Q: What does r2SCAN on r2SCAN+rVV10 geometries give for the reaction Si-O + CH3OH → Si-OCH3 + H-O of one molecule with one Si-O bond in amorphous SiO2 with one OH group per six Si atoms (Si36O75H6 model) (a single typical 1.64 Å bond between the attacked Si (bound to 4 O) and the leaving O (bound to 2 Si, bond angle 132°)) (remark: barely checked against measurements; the glass is a bond-switching model; probably about 0.2 eV too low, to judge by coupled cluster on molecules; leaves out any barrier to the bond's final parting)?
A: The activation energy relative to the molecule's lowest-energy state next to the bond is 2.06 eV.

Task: estimate the G0W0@ωB97X-D3(BJ)//ωB97X-D3(BJ) result for gaseous SiPhF2 (name: difluoro(phenyl)silicon) (remark: not checked against measurements).
Answer: ionization energy of occupied level 19, counted from the highest, degenerate levels grouped 17.8 eV, ionization energy of occupied level 20, counted from the highest, degenerate levels grouped 18.9 eV, ionization energy of occupied level 21, counted from the highest, degenerate levels grouped 20.1 eV, ionization energy of occupied level 22, counted from the highest, degenerate levels grouped 23.9 eV, ionization energy of occupied level 23, counted from the highest, degenerate levels grouped 26.7 eV and ionization energy of occupied level 24, counted from the highest, degenerate levels grouped 37.2 eV

Task: estimate the TASK result for C on N's site near the interface of Al2O3 on GaN(0001) (1.5 Å into the GaN from interface 1, the Ga face, (0001), of GaN against Al2O3) (remark: one site in one model; a metastable level in HSE06; the same calculation in HSE06 missed its lab check).
Answer: energy of the 0/-1 transition level relative to the valence-band edge of GaN 0.39 eV

Task: estimate the harmonic transition-state theory on r2SCAN+rVV10//rev-vdW-DF2 result for the NiSi(010) surface step SiClI3(ad) → SiI3(ad) + Cl(ad) (Ni/Si-terminated, cell edges b < a < c) (remark: the same calculation in rev-vdW-DF2 missed its lab check on barriers; an adsorbate has partly split; it probably has a faster way to split; only an estimate, as no saddle converged; a reactant or product has no intact minimum).
Answer: log10 of the reverse reaction rate per site in s⁻¹ at unit coverages and 300 °C 1.1

Task: estimate the ωB97M-V/SMD//B3LYP-D4 result for the first intermediate in the aqueous cleavage of the Si-Si bond of SiHF-Si on an edge of a ten-atom cage cut from silicon and capped with H, as on a (100) face (a cluster model of silicon) by F⁻ with NH4⁺ (3 further explicit waters, etchant at 1 mol/L, its parts already together, associative path; at this point: adduct).
Answer: Wiberg bond index of the Si–Si bond to the leaving group 0.94, partial charge on the central Si from IAO population analysis 0.83 e and IAO charge on the leaving Si -0.01 e

Task: estimate the DFT-r2SCAN result for oxygen vacancy near the a-La2O3/a-HfO2 interface (layer: amorphous HfO2, distance from interface 2: 2.2 Å, bonded atoms: 4 Hf) (remark: one site in one model; the same calculation in HSE06 missed its lab check).
Answer: U_eff (q = 0) 0.74 eV and U_eff (q = -1) 0.04 eV

Q: What does DFT-r2SCAN give for an O atom (bonded to 1 In and 3 Zn; 2.59 Å from the defect) at an O vacancy with one H 4.2 Å away (charge -1; as H on metal; the missing O was bonded to 2 In and 2 Zn; the metals nearest to the vacant site are In at 1.6 Å, Zn at 2.0 Å, Zn at 2.5 Å, In at 3.1 Å and Zn at 3.3 Å) in amorphous In-Zn-O with In:Zn = 1:2 (remark: not checked against measurements; a learned potential made the glass; it may ionize in a larger cell; metals trap two of the electrons, and in HSE06 such forms are almost never as stable as charge +1; without the cell's charged background, about 0.2 eV higher per unit of positive charge; with the core hole its sign may differ)?
A: The initial-state contribution to the O 1s binding energy shift from the average over O atoms in the defect-free film is -0.43 eV and the defect-induced initial-state shift in the O 1s binding energy of the same atom is -0.26 eV.

Task: estimate the RPBE//rev-vdW-DF2 result for the reaction Rh(Me-amd)(CO)2* → Rh(CO)2* + Me-amd* on Rh(111) precovered with 23.5 B per nm² (1.57 nm² cell, Me-amd: N,N'-dimethylacetamidinate) (remark: the surface itself rearranges; an adsorbed state may be short-lived; the layer has a lower arrangement that the search missed; the search may have missed a lower arrangement of the layer; DFT didn't follow the whole path; the top lies below the separated reactants or products).
Answer: activation barrier relative to the adsorbed reactant -0.07 eV

Task: estimate the r2SCAN ΔSCF on HSE06 geometries result for an O atom (bonded to 3 Al at 1.77 to 1.84 Å; 3.4 Å from the defect's centre; 4.7 Å into the amorphous Al2O3 from the other interface) at an O vacancy (charge +2; 5.1 Å into the amorphous Al2O3 from the interface) in a stack of amorphous HfO2 on amorphous Al2O3 (remark: atoms' shifts narrowly missed their lab check; one small model of the interface; includes a wider rearrangement of the stack).
Answer: EB(O 1s, with defect) − EB(O 1s, same atom without defect) 1.74 eV

Q: What does DFT-HSE06 give for Mo on In's site in zinc-blende InP (F-43m) (in its lowest form at each charge) (remark: the spin is unsure; a doubtful electronic state)?
A: The formation energy relative to the unstrained crystal at -1.5% hydrostatic volume strain, defect charge 0 is -67 meV, the formation energy relative to the unstrained crystal at +1.5% hydrostatic volume strain, defect charge 0 is 65 meV, the formation enthalpy change of the defect in charge state 0 with -2% equibiaxial strain in the (001) plane is -105 meV, the formation enthalpy change of the defect in charge state 0 with +2% equibiaxial strain in the (001) plane is 69 meV, the ΔE^f (q = 0, σ ∥ [110], ε = -1%) is -25 meV and the ΔE^f (q = 0, σ ∥ [110], ε = +1%) is 24 meV.

Q: What does r2SCAN with half a core hole give for an O atom (neighbours Ga at 1.79 Å (which has 4 O), Ga at 1.88 Å (5 O), Ga at 1.99 Å (5 O); 1.44 Å from the defect) at an O vacancy (charge +2; the missing O was bonded to 3 Ga; nearest metals Ga at 1.6 Å, Ga at 2.1 Å, Ga at 2.2 Å, Ga at 3.1 Å and Ga at 3.3 Å) in amorphous Ga2O3 (a-Ga2O3) (1 eV broadening applied, energy calibrant: measured ZnO peak) (remark: not checked against measurements; a learned potential made the glass; includes a lasting rearrangement of the glass)?
A: The O K-edge XAS peak cross-section (1st of 4 peaks) is 1.48 Mb, the maximum cross-section σ_max of O K-edge absorption peak 2 of 4 is 0.98 Mb, the O K-edge XANES peak cross-section (peak 3 of 4) is 0.77 Mb and the O K-edge absorption cross section at the 4th of 4 peaks is 0.53 Mb.

Q: What does ωB97M-V/SMD//B3LYP-D4 give for the intermediate in the aqueous cleavage of the Si-Cl bond of Si(SiH3)3-Cl (a cluster model of silicon after a halogen's etch) by HF2⁻ (6 further explicit waters, etchant at 1 mol/L, associative path; at this point: adduct)?
A: The Si–Cl(leaving group) Wiberg bond index is 0.33, the partial charge on the central Si from IAO population analysis is 0.41 e, the IAO charge on the leaving Cl is -0.66 e and the Wiberg index of the Si–F bond just formed is 0.40.

Task: estimate the HISS result for interstitial C near the interface of amorphous HfO2 on amorphous InGaZn4O7 (4.5 Å into the amorphous InGaZn4O7 from interface 2, bonded to 3 O at charge +4, bonded to 1 Ga + 2 O at charge +2) (remark: one site in one model; a metastable level in HSE06; the glass itself may hold the carrier; includes a wider rearrangement of the stack; the defect moves or rebonds away from this site; not converged with the cell's size; the same calculation in HSE06 missed its lab check).
Answer: Fermi level above the amorphous InGaZn4O7 VBM at which charge states +4 and +3 have equal formation energy 3.18 eV

Q: What does rev-vdW-DF2 give for the band of the antisymmetric Zn-O stretch of O bonded to Mo and three Zn (mixed with the antisymmetric Mo-O stretch of O bonded to Mo and three Zn; the higher in wavenumber of 2 such; one mode per cell) at the reacting site after the step MoO2Cl2 → MoO2Cl* + Cl* on pristine wurtzite ZnO(10-10) surface (slab model with a cell area of 1.3 nm²) (remark: the product may have lower forms)?
A: The average length of the stretching bonds is 2.048 angstrom.

Task: estimate the optB88-vdW//rev-vdW-DF2 result for the reaction Cu(hfac)(cod)* → Cu(cod)* + hfac* on Al-terminated θ-CuAl2(001) precovered with 3.8 CH3 per nm² (1.83 nm² cell, cod: 1,5-cyclooctadiene, hfac: hexafluoroacetylacetonate) (remark: the same calculation in rev-vdW-DF2 missed its lab check on clean surfaces' barriers; the surface itself rearranges; a bond is so stretched that an adsorbate may be little more than its pieces; an adsorbed state may be short-lived; it may split as it lands; the search may have missed a lower arrangement of the layer).
Answer: activation barrier relative to the adsorbed reactant 0.38 eV

Task: estimate the TASK on r2SCAN geometries result for hexagonal SiC (4H, P6₃mc) with 3.0×10²¹ V atoms/cm³ occupying 6.25% of the Si positions (periodic array of neutral dopants, site beside 4 C (quasi-cubic), at the undoped r2SCAN lattice, no spin-orbit coupling) (remark: not checked against measurements).
Answer: shift on doping of the fourth-lowest level into which the conduction band edge splits (majority spin) 1.168 eV and spectral weight of the fourth-lowest level into which the conduction band edge splits (majority spin) 8 %

Q: What does RPBE give for a single F adatom on Ag(110) (remark: the same calculation in r2SCAN+rVV10 missed its lab check on barriers)?
A: The adatom migration barrier for hopping in the most favorable direction is 0.136 eV.

Q: What does r2SCAN+rVV10 give for a shorted metal-ferroelectric-metal structure of Pca2_1 ZrO2(111) with Ru(0001) as top and bottom electrodes (6 cation planes thick, hcp Ru strained to fit the film, abrupt single-domain model, polarization counted from cubic fluorite, with 1/2 F added for each outermost cation at its top interface, at the top electrode) (remark: this method missed its lab check; rough, as the potential in the film isn't linear; includes any change in the interface's bonding)?
A: The n-type SBH difference between polarization states (away from minus toward the electrode) is -0.28 eV and the effective electrode screening length (λ_eff) is -0.032 angstrom.

Q: What does DD-RSH-CAM give for a Ca-for-Zn substitution in ordered Mg0.5Zn0.5Se (P-4m2, no. 115) (alloy with an ordered atomic arrangement) (remark: a charge may not be stable; a further charge may be stable)?
A: The maximum stable charge state, q_max is 2 e and the lowest stable charge state is 0.00 e.

Task: estimate the HISS result for interstitial oxygen near the interface between amorphous SiO2 and the underlying amorphous InGaZnO4 (4.7 Å into the amorphous InGaZnO4 from interface 1, bonded to 1 In + 1 O + 1 Zn at charge +2, bonded to 1 Ga + 1 In + 1 Zn at charge -2, Fermi level at the VBM of amorphous InGaZnO4, against O2 molecules) (remark: one site in one model; not checked against measurements).
Answer: formation energy, charge state 0 0.98 eV

Q: What does r2SCAN+rVV10 give for the band of the rock of CH3 bonded to N (mixed with the antisymmetric deformation of CH3 bonded to N; the highest in wavenumber of 3 such; 3 modes per cell) at the reacting site after the step Zn-O-H* + Hf(NMe2)4 → Zn-O-Hf(NMe2)3* + HNMe2 (earlier: ZnMe2 binds at O-H and loses Me as CH4, then H2O replaces the grafted group's Me with OH, releasing CH4) on OH-terminated α-cristobalite SiO2(101) with 4.9 single Si-OH groups per nm² (slab model with a cell area of 1.6 nm²) (remark: such values missed their lab check in r2SCAN+rVV10; the product may have lower forms)?
A: The lowest harmonic frequency in the band is 1255 1/cm and the highest harmonic frequency in the band is 1282 1/cm.

Q: What does transition-state theory with Eckart tunneling on r2SCAN-D4//ωB97X-D3(BJ) give for the gas-phase oxidative addition WCp2 + SiH4 → WH(SiH3)Cp2 (remark: the same calculation in ωB97M-V missed its lab check on rates; spin-contaminated; needs a change of spin, so may be far slower; another path, which needs no crossing of spins, may set the rate; may be far slower at low pressure; strong spin-orbit coupling is left out)?
A: The log10 of the high-pressure rate constant k∞ (cm³ molecule⁻¹ s⁻¹) on the singlet potential energy surface at T = 100 °C is -16.9, the log10 of the high-pressure rate constant k∞ (cm³ molecule⁻¹ s⁻¹) on the singlet potential energy surface at T = 200 °C is -15.9, the log10 of the high-pressure rate constant k∞ (cm³ molecule⁻¹ s⁻¹) on the singlet potential energy surface at T = 300 °C is -15.3 and the log10 of the high-pressure rate constant k∞ (cm³ molecule⁻¹ s⁻¹) on the singlet potential energy surface at T = 400 °C is -14.8.

Task: estimate the transition-state theory on r2SCAN+rVV10 result for one triplet O2 molecule in amorphous Si40O70 cell representing SiOₓ at x = 1.75 (remark: not checked against measurements; the glass is a bond-switching model; the search can miss sites where the gas takes an electron or reacts; uncertain by an order of magnitude or more; a real film may be far more permeable).
Answer: decadic logarithm of the gas permeability coefficient in mol/(m s Pa), low-concentration limit, 200 °C, median of 5 model cells -23.1, decadic logarithm of the gas permeability coefficient in mol/(m s Pa), low-concentration limit, 400 °C, median of 5 model cells -20.7 and decadic logarithm of the gas permeability coefficient in mol/(m s Pa), low-concentration limit, 900 °C, median of 5 model cells -18.1

Q: What does HSE06 + transition-state theory with a kT/h prefactor give for a Si dangling bond (backed by two Si and one O) near the interface of Al2O3 on Si(001) (0.6 Å into the Si from interface 2, the lower (001) face of Si against Al2O3, total charge 0, reaction: Si• + HF → Si-F + H) (remark: one path at one site in one model; the released atom ends up bonded, not free; an end point may not be fully relaxed; more than one step, with one saddle converged; not checked against measurements)?
A: The log10(k_rev/s⁻¹) with zero-point energy correction at 125 °C is -8.7 and the log10(k_rev/s⁻¹) with zero-point energy correction at 400 °C is 0.4.